Computed values

Compound & Symmetry & System & Functional & Remark & Result \\
\hline
Ag$_3$SbS$_2$TeSe & P1 & - & r2SCAN+D4 & - & calculated VBM–CBM gap 0.2 eV \\
Al$_5$As$_3$Sb$_2$ & Imm2 & +3% biaxial strain parallel to (001) & PET-MAD-S 1.6 (machine-learned potential) & - & strain-induced change in total energy 12.33 meV per atom; half-trace of the in-plane stress tensor (compression negative) 2.538 GPa \\
InGa3As2P2 & Amm2 & - & HSE06 & - & calculated smallest valence-to-conduction band gap at the same k-point 1.254 eV \\
CdMgS$_2$ & Pmn2$_1$ & uniaxial strain ε = +2.4% along [001] & r2SCAN & - & strain-induced change in total energy 1.331 meV per atom; stress along the uniaxial loading direction (positive for tension) 0.775 GPa \\
Ba$_2$Sb$_2$O$_2$Te$_3$ & C2/m & - & r2SCAN-L & doubtful & electron effective mass 0.28 m0 \\
Ba$_3$SrCl$_4$Br$_4$ & I4mm & - & PET-OMAD-S (machine-learned potential) & - & ΔH$_f$ -2.5 eV per atom \\
RbKCaH4 & I4mm & - & PBEsol & - & ΔH$_f$ -0.3 eV per atom \\
K$_3$Ta$_2$BiO$_9$ & P$\bar{3}$m1 & - & HSE06 & - & calculated VBM–CBM gap 3.2 eV \\
hcp In & P6$_3$/mmc & - & BEEF-vdW & doubtful: it includes the strain energy of another functional's geometry & E − E(I4/mmm) 4.58 meV per atom \\
SrScZn$_2$Ga$_2$ & P$\bar{3}$m1 & - & PBEsol & - & softest optical mode frequency at q = 0 (negative if unstable) 88.74 cm^-1; e-ph resistivity at 300 K (I ∥ ab) 19.63 μΩ·cm; c-axis ρ$_e$-ph at 300 K 40.61 μΩ·cm; electron-phonon coupling strength λ 0.322; electron mean free path at 300 K 8.293 nm \\
AgCuCdSiS4 & I-4 & - & HSE06 & - & calculated smallest valence-to-conduction band gap at the same k-point 2.150 eV; hole conductivity effective mass (directional harmonic mean) 0.580 m0; polycrystalline shear modulus in the Voigt-Reuss-Hill approximation 24.34 GPa; Hill-averaged Young's modulus 65.15 GPa; elastic stiffness c11 93.17 GPa; elastic stiffness c12 60.59 GPa \\
Co$_4$GaAlSn$_2$ & Pmmm & - & PBEsol & - & lattice parameter a 3.014 Å; b-axis lattice constant 4.180 Å; c lattice constant 8.362 Å; ρ$_{calc}$ 8.982 g/cm³; mean distance to the closest neighbouring atom 2.570 Å \\
Ba$_2$CoZnO$_2$Se$_2$ & P3m1 & - & SevenNet-0 (machine-learned potential) & not the ground state & softest optical mode frequency at q = 0 (negative if unstable) 41.47 cm^-1 \\
InGa$_2$Al$_3$Sb$_6$ & P3m1 & -2% biaxial strain parallel to (11$\bar{2}$0) & HSE06 & - & calculated VBM–CBM gap 0.7 eV \\
BeZn$_2$Se$_3$ & P3m1 & - & PET-OMat-S (machine-learned potential) & - & ΔH$_f$ -0.7 eV per atom \\
MgSrCu$_2$ & P6$_3$/mmc & - & optB88-vdW & doubtful: it includes the strain energy of another functional's geometry & ΔH$_f$ -0.1 eV per atom \\